According to HSE06 ΔSCF, a C atom (bonded to 4 Si at 1.88 Å; 6.4 Å into the 4H-SiC from the interface at the Si face (0001) of 4H-SiC) in a stack of SiO2 on 4H-SiC(0001) and (000-1) (remark: atoms' shifts narrowly missed their lab check; one small model of the interface) has a ΔBE(C 1s) vs. the 4H-SiC interior mean of -0.03 eV. At the transition-state theory on r2SCAN+rVV10 level, the reaction O-H* + Ge2H6 → O-GeH2(GeH3)* + H2 on a-Si2N2O surface with 1.7 NH2 nm⁻², 3.4 OH nm⁻² and 3.4 NH nm⁻² (A = 1.18 nm², P = 10 Pa) (remark: this method missed its lab check on sticking probabilities; its edge-sharing tetrahedra may be unusually reactive; one patch of a glass that a learned potential made; the slab has a lower form; with estimated vibrations) shows a log10 of the net turnover frequency in s⁻¹ at 150 °C, neglecting competing reactions of -15.9, a log10 of the net turnover frequency in s⁻¹ at 250 °C, neglecting competing reactions of -13.0, a log10 of the net turnover frequency in s⁻¹ at 350 °C, neglecting competing reactions of -11.0 and a log10 of the net turnover frequency in s⁻¹ at 450 °C, neglecting competing reactions of -9.5. At the DFT (PBEsol) level, rutile TiO2 with 6 Ge for Ti in 8 formula units (one quasi-random cell, stress-free) (remark: not checked against measurements) shows a formation energy ΔEf with respect to 0.25 TiO2 + 0.75 GeO2, both in the rutile structure of 68.3 meV per formula unit. According to r2SCAN+rVV10, HfO2:Ce (Pca2₁, Ce on 37.5% of cation sites) (zero stress, one Hf20Ce12O64 special quasirandom structure (SQS)) (remark: the polar phase is strongly distorted) has a Q_Bader(Ce), mean of 2.41 e, a Q_Bader(Hf), mean of 2.73 e and a Q_Bader(O), mean of -1.30 e. At the DLPNO-CCSD(T)/CBS//B3LYP-D4 plus ωB97M-V/SMD solvation with no outer waters and a literature proton hydration energy level, the aqueous equilibrium [Ge(H3SiO4)(OH)4]⁻ ⇌ [Ge(H2SiO4)(OH)4]²⁻ + H⁺ (ligand, in any protonation state: silicate) (remark: the same calculation in ωB97M-V/SMD missed its lab check; the method's mean absolute error on like measurements is 4.4 log units) shows a −log₁₀ Ka (T = 25 °C) of 18.0. At the HISS level, a Si dangling bond (backed by three O) with added H near the interface of SiO2 on Si(001) (model 4) (3.3 Å deep in a-SiO2, measured from interface 1) (remark: one site in one model; shallow levels aren't counted; a lower structure may be missing) shows a stable defect charge state q from VBM to CBM of Si of 0.00 e. According to r2SCAN+rVV10 on rescaled rev-vdW-DF2 geometries, Rh substituting for one Ru atom at a depth of 4.3 Å in Al-terminated RuAl(100) (remark: the same calculation in rev-vdW-DF2 missed its lab check on pure metals) has a formation energy of substitutional Rh on the Ru site (referenced to the elemental solids) of -1.10 eV. According to r2SCAN with HSE06 band edges + a polaron self-interaction correction, Mg_Al in sapphire (alumina) (remark: the host's gap may be too narrow; this method missed its lab check) has an acceptor ionization energy (0/1-) of 1.59 eV and a (0/1-) acceptor level below the conduction band of 6.52 eV. As measured, Al2O3 (sapphire, R-3c) has a defect level above the valence band of 0.7 eV (single crystal, for Mg, 220 to 300 K, acceptor, thermal energy to free trapped hole, compensated crystals after UV excitation, thermal recombination kinetics).